First-principles data

Calculations on monoclinic Hf0.5Zr0.5O2 (P21/c) missing 1.56% of its O atoms, with the resulting vacancies uncompensated (stress-free, one quasi-random Hf16Zr16O63 cell) with r2SCAN+rVV10 (remark: not checked against measurements) yield a theoretical bandgap energy (counting any defect levels) of 1.74 eV.

With HSE06 on r2SCAN+rVV10 geometries, we obtain for Hf0.5Zr0.5O2 (polar orthorhombic Pca2₁) doped with Ca on 3.12% of the cation sublattice and charge-balanced by vacancies on 1.56% of O sites ((001) film at +2% biaxial strain, one quasi-random Zr16Hf15CaO63 cell) (remark: not checked against measurements) a theoretical bandgap energy (counting any defect levels) of 5.05 eV.

With LDA, we obtain for dual cation-doped m-HfO2 (P21/c) with Y on 6.25% and Ti on 3.12% of cation sites and charge-compensating vacancies on 1.56% of O sites (stress-free, one quasi-random Hf29Y2TiO63 cell) (remark: not checked against measurements) a theoretical bandgap energy (counting any defect levels) of 2.68 eV.

Calculations on tetragonal P42/nmc HfO2 with La and Mo substituting 12.5% and 6.25% of the cations, respectively (stress-free, one quasi-random Hf26La4Mo2O64 cell) with PBEsol (remark: not checked against measurements; the tetragonal cell is distorted, and is tetragonal only on average) yield a theoretical bandgap energy (counting any defect levels) of 2.29 eV.

With r2SCAN+rVV10, we obtain for HfO2 (polar orthorhombic Pca2₁) doped with Sc on 12.5% of the cation sublattice and charge-balanced by vacancies on 3.12% of O sites ((001) film at +2% biaxial strain, one quasi-random Hf28Sc4O62 cell) (remark: not checked against measurements) a theoretical bandgap energy (counting any defect levels) of 4.35 eV.

With HSE06 on r2SCAN+rVV10 geometries, we obtain for a parallel bilayer of GaSe in AbbA BccB stacking (sites lettered from the bottom, anions in capitals) (remark: not checked against measurements) a theoretical bandgap energy of 2.46 eV.

Calculations on Al0.83Sc0.17N (wurtzite), La content 16.7% of cation sites (stress-free, one quasi-random Al32Sc8La8N48 cell) with r2SCAN+rVV10 (remark: the same calculation in HSE06 missed its lab check) yield a theoretical bandgap energy (counting any defect levels) of 2.52 eV.

With HSE06 on r2SCAN+rVV10 geometries, we obtain for a CuInP2S6-type monolayer of CuInP2Se6 (relaxed from a polar start, dipole pointing up) (remark: not checked against measurements; another form is lower than the polar one) a theoretical bandgap energy of 2.05 eV.